Simulation summary

Compound  Symmetry  Method  Atomic volume [Å^3/atom]
Cl2CsTl  Fm-3m  r²SCAN  32.0
ordered Ba1.5Sr0.5ScTaO6  Pn-3m  r²SCAN  13.8
MgSnO2F2  Pmma  r²SCAN  11.7
MgO4SiV  Pnma  r2SCAN+U  10.6